low-density a-InGaZnO4 (ρ = 5.24 g/cm³), Ga atom (bonded to 4 O; 3.75 Å from the defect) at interstitial H (charge +1; as a hydroxyl; nearest metals In at 2.6 Å, In at 2.7 Å, Ga at 3.0 Å, Ga at 3.1 Å and Zn at 3.1 Å) by HSE06 on r2SCAN geometries (remark: such values missed their lab check; a learned potential made the glass) → ⁷¹Ga quadrupolar coupling constant C_Q 19.4 MHz